compound  space group  method  rms displacement at 298 K (Ca, a) [Å]  rms displacement at 298 K (Ca, b) [Å]  rms displacement at 298 K (Ca, c) [Å]  rms displacement at 298 K (Nb, a) [Å]  rms displacement at 298 K (Nb, b) [Å]  rms displacement at 298 K (Nb, c) [Å]
CaNb2O6  C2/m  r2SCAN meta-GGA  0.105  0.085  0.080  0.066  0.059  0.070